Simulation summary

| Crystal | Space group | System | Functional | Remark | Result |
|---|---|---|---|---|---|
| S | P3221 | -3% uniaxial deformation along [1-100] | HSE | - | computed smallest valence-to-conduction band gap at the same k-point 3.128 eV |
| AlB2N3 | C2/m | under 2 GPa pressure | HSE06@PBE | - | computed smallest valence-to-conduction band gap at the same k-point 4.611 eV |
| Zr2Hf2Si3Ge | Pm | biaxially strained by +1.2% in the (001) plane | PET-MAD-S 1.6 (machine-learned potential) | - | energy relative to the unstrained structure 3.757 meV per atom; ⟨σ∥⟩ (tension positive) 2.744 GPa |
| MoWSTe3 | P3m1 | - | rev-vdW-DF2 | doubtful: the gap is so narrow that the bands may be inverted | directionally averaged hole effective mass (harmonic mean) 1.193 m_0 |